First-principles data

an MFM capacitor at 0 V (ferroelectric: tetragonal P4mm BaTiO3 (001), both electrodes: Pt (001)) (17 cation planes thick, ending in BaO, fcc Pt strained to fit the film, abrupt single-domain model, with Ca in place of all the outermost cations at its top interface, polarized away from the top interface, at the interface that the polarization points toward) was studied in r2SCAN+rVV10 (remark: not checked against measurements), where its N_contacts/A for Ba(film)–Pt(electrode) equals 31.8 per nm², its smallest interatomic separation between film-side Ba and electrode-side Pt equals 3.15 Å and its ⟨d⟩ of Ba(film)–Pt(electrode) contacts equals 3.98 Å.